Computed values

formula	space group	system	theory	remark	result	measured
Fe2ErSi2(100) surface	I4/mmm	3.9 Å thick film	MACE-MPA-0 (machine-learned potential)	-	surface energy 2.03 J/m²	-
AlRh2Nb	-	thin (110)-oriented layer, ~8 Å thick, outermost Al replaced by Sn	HISS	-	density of states within about 0.2 eV of the Fermi level 0.541 states/eV per atom	-
ZnCu2SiS4	Pmn21	-	DFT-LDA	-	calculated widest gap near the Fermi level 1.153 eV; calculated gap between filled and empty levels 1.153 eV	band gap 3.04 eV (orthorhombic, wurtzite-derived)
Sn2Sc6Si	P31m	Nb_Sc defect (12-fold site), 1/18 substitution	PET-OMat-S (machine-learned potential)	-	substitution energy 0.40 eV	-
V8Mo4Cr	C2/m	-	SevenNet-l3i5 (machine-learned potential)	-	shear modulus (Hill average) 46.01 GPa; Young's modulus (Hill average) 127.5 GPa; Poisson's ratio (Hill average) 0.385; longitudinal speed of sound in a polycrystal 5.647 km/s; transverse speed of sound in a polycrystal 2.439 km/s; elastic Debye temperature 341.0 K	-
In2CuSb2(001) surface	P21/c	11.2 Å thick film	r2SCAN meta-GGA	-	density of states within about 0.2 eV of the Fermi level 0.340 states/eV per atom	-
wurtzite CdTe	P63mc	Se substituting for Cd, 1 in 18	r2SCAN meta-GGA	-	lattice constant a 4.616 Å; lattice constant c 7.695 Å; mean distance from the doped site to its 4 nearest neighbours 2.998 Å; change in volume per atom 0.589 %	-
Cd3ZnTe4	P1	-	GW (G0W0@r2SCAN)	-	calculated band gap 1.72 eV	-
ZrAg2Rb2Se2Te2	C2	V_Se^0 defect, 36-atom supercell, referenced to the pure elements	r2SCAN+D3(BJ)-ATM	doubtful: it includes the strain energy of another functional's geometry	formation energy 3.58 eV	-
Hg2MgS3(100) surface	Cmc21	18.4 Å thick film	HSE06 hybrid DFT	-	mean distance to the nearest neighbour 2.469 Å; distance between the film's outermost nuclei 16.55 Å; shortest distance between two atoms 2.424 Å	-
Ta2W3Mo4	P-3m1	(11-20) surface, 8.9 Å film	r2SCAN+SOC	-	density of states within about 0.2 eV of the Fermi level 0.658 states/eV per atom	-
Hf5GaSb3	P63/mcm	Ge substituting for Ga, 1 in 4	OFR2	doubtful: it includes the strain energy of another functional's geometry	substitution energy -0.22 eV	-